Simulation summary

TaSnPtS₆ (space group Cm, No. 8) / DFT (LDA) / density of states within about 0.2 eV of the Fermi level: 0.414 states/eV per atom
GaAl₂As₃ (space group Imm2, No. 44), at 1 gigapascals / DFT (r2SCAN) / lowest optical phonon at the zone centre (negative if imaginary): 84.78 cm⁻¹ / mean lattice thermal conductivity at 300 K: 48.28 W/(m K) / mean lattice thermal conductivity at 300 K with a single isotope of each element: 49.00 W/(m K)
InGaPSb (space group Pmm2, No. 25), +1.5% [100] uniaxial strain / DFT (r2SCAN) / lowest optical phonon at the zone centre (negative if imaginary): 34.08 cm⁻¹
Na₃HgF₆ (space group R3, No. 146) / r2SCAN+D3(BJ)-ATM (remark: doubtful: a missing or small moment may come from starting with too little spin, or none) / calculated band gap: 0.00 eV
BaAgZnIn (space group R3m) / hybrid DFT (HSE06) (remark: without LO-TO splitting) / highest zone-center phonon: 152 cm⁻¹
In₄GaN₅ (space group Immm, No. 71) / MS-PBEl / volume: 12.2 Å³ per atom
CaPb₂SnTe₄ (space group P2/m, No. 10), -1.2% [001] uniaxial strain / PET-OMat-S (machine-learned potential) / lowest optical phonon at the zone centre (negative if imaginary): 12.75 cm⁻¹
ZrMo3S5Te3 (space group P3m1) / DFT (r2SCAN) / density of states within about 0.4 eV of the Fermi level: 0.207 states/eV per atom / spin polarisation near the Fermi level: 24.74 % / largest spin moment on one atom: 0.340 μB
WV2N (space group C2/m) / mBEEF / calculated band gap: 0.00 eV
VNi2Ag (space group P4/mmm) / MACE-MPA-0 (machine-learned potential) (remark: without LO-TO splitting) / highest zone-center phonon: 252 cm⁻¹
ScTi (space group Pmma, No. 51) / optB88-vdW / density of states within about 0.4 eV of the Fermi level: 1.487 states/eV per atom
CdHg3Te4 (space group Amm2) / Stillinger-Weber (force field) / lowest optical phonon at the zone centre (negative if imaginary): 39.82 cm⁻¹
In₄AlSb₅ (space group R3m, No. 160) / GW (G0W0@r2SCAN) / calculated smallest direct gap: 0.662 eV
BaMg₅P₄ (space group P-3m1, No. 164) / DFT (PBEsol) / lowest optical phonon at the zone centre (negative if imaginary): 75.13 cm⁻¹ / mean electronic relative permittivity: 9.190 / long-wavelength refractive index (mean over directions): 3.031
MgZnHg2S4 (space group I-42m) / hybrid DFT (HSE06) / lowest optical phonon at the zone centre (negative if imaginary): 37.04 cm⁻¹
Cd₂Zn₂S₃Se (space group Cmm2, No. 35), +1.2% [010] uniaxial strain / hybrid DFT (HSE06) / calculated band gap: 2.25 eV